Formula; Space group; System; Method; Remark; Result
amorphous phase of In-Ga-Zn-O with 1:2:1 cation stoichiometry; -; "O atom (neighbours Ga at 1.84 Å (which has 4 O), Ga at 1.89 Å (4 O), Zn at 2.01 Å (4 O); H at 2.19 Å; 2.19 Å from the defect) at interstitial H (charge -1; as H on metal; nearest metals In at 1.7 Å, Ga at 1.8 Å, Ga at 2.5 Å, Zn at 3.1 Å and Ga at 3.4 Å)"; LAK ΔSCF on r2SCAN geometries; "not checked against measurements; a learned potential made the glass; usually not the lowest form at this charge; includes a lasting rearrangement of the glass; without the cell's charged background, about 0.2 eV higher per unit of positive charge"; O 1s core-level shift (CLS) from the mean O binding energy in the pristine film -0.52 eV
amorphous In-Ga-Zn oxide (In:Ga:Zn = 3:2:1); -; O atom (bonded to 3 In at 2.02 to 2.10 Å), defect-free, quenched sample 7; r2SCAN meta-GGA; "such values missed their lab check; a learned potential made the glass"; "¹⁷O quadrupolar coupling constant C_Q 5.36 MHz; EFG asymmetry parameter η 0.51"
As dangling bond backed by one each of As, Ga and In, with an Cl atom added, near the interface of Al2O3 on As-terminated In0.5Ga0.5As(001); -; 1.3 Å into the In0.5Ga0.5As from interface 2, the lower As-terminated (001) face of In0.5Ga0.5As against Al2O3; HSE06 hybrid DFT; "one site in one model; the passivant doesn't stay bonded at the defect; the defect moves or rebonds away from this site"; "net spin moment of the cell at charge -2 0.00 Bohr magnetons; Cl–Al bond length, the shortest bond of the Cl atom, in charge state -2 2.364 Å; partial charge of the chlorine atom from intrinsic atomic orbitals, charge state -2 -0.26 e"
hydrogen-terminated 4H-SiC(11-20) surface; -; reaction AlCH3(g) + H* → AlH(CH3)* (insertion in a surface bond) at a surface Si atom, 1.07 nm² cell; HSE06-D3(BJ)//r2SCAN+rVV10 with a CCSD(T) cluster correction; not checked against measurements; "adsorption energy E_ads of the reactant (negative = exothermic) -0.54 eV; energy change on forming the product from the separated reactants -1.18 eV"
H interstitial in an amorphous In-Ta mixed oxide (In:Ta = 5:1 by moles of metal); -; mean over 3 sites with 1 In + 1 Ta around the site; HSE06 hybrid DFT; "a learned potential made the glass; not checked against measurements; in r2SCAN it would probably ionise first at most sites"; lowest saddle-point energy relative to the initial site for one H hop between metals, q = -1 0.99 eV
reaction SiH3N(CH3)2* → N(CH3)2* + SiH3* on Co/Si-terminated CoSi(100) precovered with 1.9 (EtCp) per nm²; -; 1.56 nm² cell; RPBE//rev-vdW-DF2; "an adsorbed state may be short-lived; it may split as it lands; only an estimate, as no saddle converged"; activation barrier relative to the adsorbed reactant 0.60 eV
gas-phase ligand exchange ScCp2Cl + AlH3 → ScHCpCl + AlH2Cp; -; -; collision-limit rate theory on ωB97M-V//ωB97X-D3(BJ); "not checked against measurements; no saddle was found, and the real rate may be far lower; the pair may be trapped as a complex"; "log₁₀ of the upper-bound fraction of reactive collisions at 100 °C (infinite-pressure limit) -16.4; log₁₀ of the upper-bound fraction of reactive collisions at 200 °C (infinite-pressure limit) -12.5; log₁₀ of the upper-bound fraction of reactive collisions at 300 °C (infinite-pressure limit) -10.0; log₁₀ of the upper-bound fraction of reactive collisions at 400 °C (infinite-pressure limit) -8.2"
ZnO(0001) (wurtzite, hydroxylated, 5.6 bridging OH/nm²); -; "O atom (in C3H9O3Sn; bonded to C and Sn, and to Zn of the surface) of the adsorbed product of the step O-H* + Sn(OMe)4 → O-Sn(OMe)3* + MeOH, coverage 0.92 per nm²"; r2SCAN ΔSCF on r2SCAN+rVV10 geometries; "its lab check passed, but had no case like this; the slab has an unscreened polarization field; the product may have lower forms"; final-state relaxation term in BE(O 1s) − BE(substrate O 1s) 0.92 eV
amorphous La2Si2O7; -; reaction Si-O + CH3OH → Si-OCH3 + H-O of one molecule with one Si-O bond, at one 1.63 Å bond picked for a low transition state and for a low product, with the attacked Si bonded to 4 O, and the leaving O to 1 Si and 2 La at angles of 100° and 130° to the bond; transition-state theory on r2SCAN+rVV10; "not checked against measurements; a learned potential made the glass; other bonds change too; may be several orders of magnitude too high; the search is unsure in glasses with a metal; the highest of 2 saddles; includes the molecule's move from another atom, where it may react more easily; no tunnelling or back reaction"; log10 of the reaction rate constant k in s⁻¹ at 25 °C, starting from the molecular precursor state beside the bond 10.4
CH3CH2CH2CH(ads) → CH3CH2CH2C(ads) + H(ads) on Al/Cu-terminated θ-CuAl2(101); -; -; harmonic transition-state theory on optB88-vdW//rev-vdW-DF2; the same calculation in rev-vdW-DF2 missed its lab check on barriers; "base-10 logarithm of the forward reaction rate constant in s⁻¹ at 200 °C 1.4; base-10 logarithm of the forward reaction rate constant in s⁻¹ at 300 °C 3.5; base-10 logarithm of the forward reaction rate constant in s⁻¹ at 400 °C 4.9; log10 of the reverse rate constant in s⁻¹ at 300 °C, per site at unit coverages 6.2"
tetragonal TaP (tantalum phosphide); I41md; free-standing 3.04 nm thick (112) film, 28 atomic layers, unlike faces with the top one Ta-terminated; RPBE on rescaled r2SCAN geometries; not checked against measurements; "per-atom excess energy E_exc vs. bulk (0 K) 0.134 eV atom⁻¹; surface excess energy based on nominal area at 0 K 2.05 J m-2"
reactant complex of the gas-phase ligand exchange Ni(acac)2 + SiH2I2 → Ni(acac)I + SiH2IOC(CH3)(CHC(CH3)(O)); -; "triplet; acac: acetylacetonate"; ωB97X-V; -; "sum of Hirshfeld charges on the atoms of the first reactant -0.04 e; spin density summed over the first reactant's atoms 1.97"
amorphous phase of In-Ga-Zn-O with 5:1:6 cation stoichiometry; -; Zn atom (bonded to 4 O at 1.89 to 2.14 Å), defect-free, quenched sample 6; HSE06 on r2SCAN geometries; "such values missed their lab check; a learned potential made the glass"; ⁶⁷Zn C_Q -28.1 MHz
unfunctionalized AlN(10-10); -; ordered monolayer of the thiol C11H24S (R-SH → RS* + H*, R = undecyl, H* on a surface anion), 3.24 molecules per nm², 1 per cell; rev-vdW-DF2; "this kind of calculation missed its lab check; such tilts were far too large"; cant angle of the chains from the surface normal 52 degrees
CCHCHCHC* dissociation into CHCHCHC* and C* on Pt(111); -; -; rev-vdW-DF2; "this method missed its lab check; the barrier may be too low, as DFT didn't follow the whole path"; activation barrier relative to the adsorbed reactant 1.64 eV
reaction 8 ZrCpCl3(g) + SiCl4(g) + 20/3 H2(g) → ZrSi(s) + 7 ZrCl4(g) + 20/3 C2H4(g) + 40/3 C2H2(g); -; -; rev-vdW-DF2; this method missed its lab check, putting depositions too far uphill; "reaction energy without zero-point or thermal corrections 35.11 eV; ΔG at 200 °C with each gas at 1 bar 24.40 eV; ΔG at 300 °C with each gas at 1 bar 22.28 eV; ΔG at 400 °C with each gas at 1 bar 20.16 eV"
polar o-phase (Pca21) ZrO2 (001) film with 6 layers of metal ions and vacuum on both sides; -; polar axis c, 1×2 cell, with 1 × (O²⁻ added on the positive face and O²⁻ taken off on the negative face) per 53 Å² cell; one-shot HSE06 on r2SCAN+rVV10 orbitals and geometries; "not checked against measurements; it may have no barrier to the lower form; rough, as the bare film leaves this phase; only metastable"; energy of the modified slab minus that of the bare slab, per pair of charges added to the faces 2.888 eV
zinc-blende CdS; F-43m; interstitial Au, in the growth that favours it most, with chemical potentials relative to the elements of 0 eV for Au; r2SCAN with HSE06 band edges + a hydrogenic model with r2SCAN's band mass; "a lower state may be missing; not checked against measurements"; ΔE_f(q = 0) with the Fermi energy at the VBM 2.06 eV
orthorhombic TiSi (titanium monosilicide); Pnma; antisite disorder, long-range order parameter 0.90, where 1 is ordered and 0 random, begun with parallel moments; LDA on PBEsol geometries; relaxed without spin; "mean absolute local magnetic moment 0.00 Bohr magnetons; largest local magnetic moment magnitude 0.00 Bohr magnetons"
monoclinic (P21/c) ZrO2 with uncompensated vacancies on 3.12% of the O sites; -; clamped to the polar phase's (111) plane at 0% biaxial strain, in its own lowest orientation, Zr32O62 cell; r2SCAN meta-GGA; "not checked against measurements; the monoclinic phase is strongly distorted"; energy relative to the polar orthorhombic Pca2_1 film 32.7 meV per formula unit
bare β-Ga2O3(010); -; "surface Ga atom (bonded to 3 O, and to Cl of the adsorbate; 0.3 Å below the adsorbate-free surface's top heavy atom; one of 5 alike) beside reacted TaCl5 (split into Cl4Ta (on Ga and O) and Cl (on Ga)), coverage 0.73 per nm²"; r2SCAN+rVV10; "the surface is metastable, as it has a lower form; other products may be lower"; "smallest bond length d(Ga–O) 1.77 Å; length of the longest gallium–oxygen bond 1.91 Å; Ga(surface)-Cl(adsorbate) bond distance 2.26 Å"
indium zinc oxide (amorphous, 1 In per 3 Zn); -; "O atom (bonded to 2 In and 2 Zn; 3.23 Å from the defect) at an O vacancy (charge +2; the missing O was bonded to 2 In and 2 Zn; nearest metals Zn at 2.1 Å, Zn at 2.5 Å, In at 2.5 Å, Zn at 2.9 Å and In at 2.9 Å)"; r2SCAN meta-GGA; "not checked against measurements; a learned potential made the glass; includes a lasting rearrangement of the glass; without the cell's charged background, about 0.2 eV higher per unit of positive charge; with the core hole its sign may differ"; "O 1s binding energy shift without final-state effects, relative to the O average in the defect-free film 0.32 eV; initial-state O 1s core-level binding energy shift relative to the same atom in the defect-free structure 0.38 eV"
O at a subsurface interstitial site of Al-terminated RuAl(100); -; the most weakly bound atom of an adsorbed layer of 5.6 O atoms/nm² (4 per cell), with the others left on the surface, most stable site up to 2.15 Å deep; BEEF-vdW on rescaled rev-vdW-DF2 geometries; "the same calculation in rev-vdW-DF2 missed its lab check on pure metals; metastable, as a structure with another adatom moved lies lower"; relative energy vs. surface O 3.01 eV
indium gallium oxide (amorphous, 3 In per 1 Ga); -; "Ga atom (bonded to 5 O; to 6 O without the defect; 2.13 Å from the defect) at an O vacancy (charge 0; the missing O was bonded to 2 In and 1 Ga; nearest metals In at 1.9 Å, In at 2.1 Å, Ga at 2.1 Å, In at 3.4 Å and In at 3.5 Å)"; r2SCAN meta-GGA; "such values missed their lab check; a learned potential made the glass; it may ionize in a larger cell"; "⁷¹Ga NMR quadrupolar coupling parameter C_Q -22.0 MHz; EFG asymmetry parameter η 0.58"